Calculated properties

Rb₂KRhCl₆ (P3̄m1) by DD-PBE0 => calculated largest energy gap near the Fermi level 6.161 eV, calculated energy gap between occupied and unoccupied states 6.161 eV
Rb₂ZnAsH (P2₁/m), Ga on the Zn site, 1 in 6 by r2SCAN+D3(BJ)-ATM (remark: doubtful) => calculated largest energy gap near the Fermi level 0.826 eV
KH₂N (P2₁2₁2), Rb on the K site, 1 in 16 by DFT-HSE06 => calculated largest energy gap near the Fermi level 3.609 eV, calculated energy gap between occupied and unoccupied states 3.609 eV
AgInSnTe₄ (I4̄), Pb on the Sn site, 1 in 5 by rev-vdW-DF2 => calculated largest energy gap near the Fermi level 0.309 eV, calculated energy gap between occupied and unoccupied states 0.309 eV
RbI₃ (Pnma), Na on the Rb site, 1 in 8 by DD-r2SCANH => calculated largest energy gap near the Fermi level 3.416 eV, calculated energy gap between occupied and unoccupied states 3.416 eV
Ga₃P₂As (P3m1) by DFT-HSE06 => calculated largest energy gap near the Fermi level 1.765 eV, calculated energy gap between occupied and unoccupied states 1.765 eV
BeCdGeO₄ (I4̄) by GW (G0W0 from r2SCAN) => calculated largest energy gap near the Fermi level 4.536 eV, calculated energy gap between occupied and unoccupied states 4.536 eV
Cd₂SnO₄ (Pbam) by AM05 => calculated largest energy gap near the Fermi level 0.598 eV, calculated energy gap between occupied and unoccupied states 0.598 eV